Computed values

compound & theory & remark & thermochemical threshold energy at 0 K [eV] \\
\hline
gas-phase electron-impact dissociative ionization CoCl$_{2}$(NH$_{2}$) + e⁻ → Cl⁺ + CoCl(NH$_{2}$) + 2e⁻ & PBE0-D3(BJ)//ωB97X-D3(BJ) & not checked against measurements & 15.33 \\